At the HSE06 hybrid DFT level, a substitutional Cr dopant in diamond (C) (charge -1, spin 1/2, about D2d symmetry, nucleus: C with 4 C at 1.50 to 1.56 Å, 2.57 Å from the atom with the most spin, mean of 8 alike) shows a principal ¹³C hyperfine value (smallest in size) of 3.09 MHz, a principal ¹³C hyperfine value (middle in size) of 3.35 MHz, a principal ¹³C hyperfine value (largest in size) of 7.30 MHz and a core-polarization part of the isotropic ¹³C hyperfine coupling of -0.47 MHz. At the HSE06 hybrid DFT level, O at the C position next to S at the C position in 4H-SiC (space group #186) (4H polytype, charge +1, spin 1/2, on the hexagonal site of C and the hexagonal site of C, about C1 symmetry, nucleus: C with 4 Si at 1.88 to 1.89 Å, 4.73 Å from the atom with the most spin) (remark: probably depends on the cell's size; sensitive to the k-mesh; rough, as it's sensitive to the k-mesh) shows a principal ¹³C hyperfine value (smallest in size) of 36.1 MHz, a principal ¹³C hyperfine value (middle in size) of 36.4 MHz, a principal ¹³C hyperfine value (largest in size) of 37.2 MHz and a core-polarization part of the isotropic ¹³C hyperfine coupling of 1.12 MHz.